DFT results

PBE gives monoclinic zirconium(IV) oxide (remark: doubtful: it includes the strain energy of another functional's geometry) a total energy relative to the CaF₂-type structure of -70.72 meV/atom.
PBEsol predicts that a 2D sheet of Hf3TiS8 (ε_biax = -1% in plane) has a theoretical minimum vertical band gap of 0.457 eV.
r2SCAN gives Cu2CdSnO4 [P-3m1] (+1.6% biaxial strain in the (11-20) plane) an atomic volume of 14.7 Å³/atom.
PBE predicts that CsCdF2I [Pmmm] has a lowest optical phonon frequency at Γ (imaginary shown as negative) of 17.91 1/cm.